rev-vdW-DF2//r2SCAN+rVV10 run on β-Si3N4(0001) with 6.0 OH and 6.0 NH per nm², reaction O-H* + HfCpCl3 → O-HfCl3* + CpH (HfCpCl3 = trichloro(cyclopentadienyl)hafnium), 1.50 nm² cell (remark: r2SCAN+rVV10 missed its lab check on barriers; the slab has a lower form) finished: apparent barrier (transition state vs. separated reactants) = 0.65 eV